Simulation summary

C₂₆H₃₀Cl₂F₂N₄O₂Pd [P1̄] was studied in r2SCAN+rVV10, where its mean Bader charge (N) equals -1.26 e, its mean Bader charge (H) equals 0.08 e, its mean Bader charge (Pd) equals 0.71 e, its mean Bader charge (C) equals 0.27 e, its mean Bader charge (O) equals -1.21 e and its mean Bader charge (Cl) equals -0.56 e. Zr₆SiBi₂ [P6̄2m] was studied in r²SCAN, where its mean Bader charge (Zr) equals 0.96 e, its mean Bader charge (Si) equals -2.27 e and its mean Bader charge (Bi) equals -1.73 e. Within r²SCAN, FePd₅Pt₆ [Cmmm] is found to have a mean Bader charge (Fe) of 1.02 e, a mean Bader charge (Pd) of 0.09 e and a mean Bader charge (Pt) of -0.24 e. Ac₂(CN₂)Se₂ [C2/m] was studied in r²SCAN, where its mean Bader charge (Ac) equals 2.13 e, its mean Bader charge (C) equals 1.74 e, its mean Bader charge (N) equals -1.67 e and its mean Bader charge (Se) equals -1.33 e. Within r²SCAN, HfMn₄Ge₆ [Fmm2] is found to have a mean Bader charge (Hf) of 1.60 e, a mean Bader charge (Mn) of 0.11 e and a mean Bader charge (Ge) of -0.34 e. Within r2SCAN+rVV10, NiIrSe₄ [P2/m] is found to have a mean Bader charge (Ni) of 0.47 e, a mean Bader charge (Ir) of 0.25 e and a mean Bader charge (Se) of -0.18 e. Fr₄Ca₃H₁₀ [I4/mmm] was studied in r²SCAN, where its mean Bader charge (Fr) equals 0.76 e, its mean Bader charge (Ca) equals 1.52 e and its mean Bader charge (H) equals -0.76 e. Ba₂FePaS₅ [Cmc2₁] was studied in r2SCAN+rVV10, where its mean Bader charge (Ba) equals 1.48 e, its mean Bader charge (Fe) equals 0.86 e, its mean Bader charge (Pa) equals 2.19 e and its mean Bader charge (S) equals -1.20 e. Within r²SCAN, TaW [P1̄] is found to have a mean Bader charge (Ta) of 0.44 e and a mean Bader charge (W) of -0.44 e. Within r2SCAN+rVV10, CsRb4NaBi2 [P-6m2] is found to have a mean Bader charge (Cs) of 0.58 e, a mean Bader charge (Rb) of 0.67 e, a mean Bader charge (Na) of 0.74 e and a mean Bader charge (Bi) of -2.00 e. La₃Ir₂Sn₄ [C2/m] was studied in r²SCAN, where its mean Bader charge (La) equals 1.44 e, its mean Bader charge (Ir) equals -1.29 e and its mean Bader charge (Sn) equals -0.43 e. Ba₂Ag₂In₃ [C2/m] was studied in r²SCAN, where its mean Bader charge (Ba) equals 1.16 e, its mean Bader charge (Ag) equals -0.66 e and its mean Bader charge (In) equals -0.33 e. ScCuSi₂ [Cmcm] was studied in r²SCAN, where its mean Bader charge (Sc) equals 1.54 e, its mean Bader charge (Cu) equals -0.28 e and its mean Bader charge (Si) equals -0.63 e. Within r2SCAN+rVV10, C₂₄H₁₆HgMn₂N₄S₆Sb₂ [P1̄] is found to have a mean Bader charge (S) of -0.93 e. Within r²SCAN, Ag₇ZnF₁₂ [R3̄] is found to have a mean Bader charge (Ag) of 0.99 e, a mean Bader charge (Zn) of 1.48 e and a mean Bader charge (F) of -0.70 e. PtSeS [R3̄m] was studied in r2SCAN+rVV10, where its mean Bader charge (Pt) equals 0.35 e, its mean Bader charge (Se) equals -0.07 e and its mean Bader charge (S) equals -0.28 e. Within r²SCAN, Co₈Ir [I4/mmm] is found to have a mean Bader charge (Co) of 0.10 e and a mean Bader charge (Ir) of -0.84 e. Ti5S8 [Cm] was studied in r2SCAN+rVV10, where its mean Bader charge (Ti) equals 1.73 e and its mean Bader charge (S) equals -1.08 e. Within r²SCAN, Sr₂Ni₃AgSb₄ [P4̄m2] is found to have a mean Bader charge (Sr) of 1.40 e, a mean Bader charge (Ni) of -0.32 e, a mean Bader charge (Ag) of -0.28 e and a mean Bader charge (Sb) of -0.39 e. Within r²SCAN, HfNiRhIn [F4̄3m] is found to have a mean Bader charge (Hf) of 1.65 e, a mean Bader charge (Ni) of -0.60 e, a mean Bader charge (Rh) of -1.31 e and a mean Bader charge (In) of 0.27 e. Within r²SCAN, Sc₂Ti₄Ni₃N₃ [C2/c] is found to have a mean Bader charge (Sc) of 1.62 e, a mean Bader charge (Ti) of 1.50 e, a mean Bader charge (Ni) of -1.24 e and a mean Bader charge (N) of -1.84 e. SrCa₂B₁₈ [P4/mmm] was studied in r²SCAN, where its mean Bader charge (Sr) equals 1.54 e, its mean Bader charge (Ca) equals 1.58 e and its mean Bader charge (B) equals -0.26 e. Within r²SCAN, Sr₃Ag₄Au₄ [Immm] is found to have a mean Bader charge (Sr) of 1.45 e, a mean Bader charge (Ag) of -0.23 e and a mean Bader charge (Au) of -0.86 e. Within r²SCAN, LuBe₁₃ [Fm3̄c] is found to have a mean Bader charge (Lu) of 1.59 e and a mean Bader charge (Be) of -0.12 e. Within r²SCAN, CaPtP2O7 [Imma] is found to have a mean Bader charge (Ca) of 1.71 e, a mean Bader charge (Pt) of 0.93 e, a mean Bader charge (P) of 3.87 e and a mean Bader charge (O) of -1.48 e. Th5AsS4 [Immm] was studied in r²SCAN, where its mean Bader charge (Th) equals 1.76 e, its mean Bader charge (As) equals -1.90 e and its mean Bader charge (S) equals -1.72 e. Within r²SCAN, Cu4Te2SeS [I-42m] is found to have a mean Bader charge (Cu) of 0.39 e, a mean Bader charge (Te) of -0.11 e, a mean Bader charge (Se) of -0.58 e and a mean Bader charge (S) of -0.77 e. Within r2SCAN+rVV10, KAuPSeS₂ [C2/m] is found to have a mean Bader charge (K) of 0.84 e, a mean Bader charge (Au) of 0.11 e, a mean Bader charge (P) of 0.86 e, a mean Bader charge (Se) of -0.51 e and a mean Bader charge (S) of -0.65 e. Within r²SCAN, Y₃Cu₂Si₃ [Cmcm] is found to have a mean Bader charge (Y) of 1.68 e, a mean Bader charge (Cu) of -0.81 e and a mean Bader charge (Si) of -1.14 e. Within r²SCAN, Sr₂PtAgIn₄ [Amm2] is found to have a mean Bader charge (Sr) of 1.36 e, a mean Bader charge (Pt) of -1.47 e, a mean Bader charge (Ag) of -0.85 e and a mean Bader charge (In) of -0.10 e. MgMnPtO₆ [P3̄1c] was studied in r²SCAN, where its mean Bader charge (Mg) equals 1.75 e, its mean Bader charge (Mn) equals 2.04 e, its mean Bader charge (Pt) equals 1.82 e and its mean Bader charge (O) equals -0.94 e. Pd₁₂AuIn₃ [P4/mmm] was studied in r²SCAN, where its mean Bader charge (Pd) equals -0.20 e, its mean Bader charge (Au) equals -0.16 e and its mean Bader charge (In) equals 0.85 e.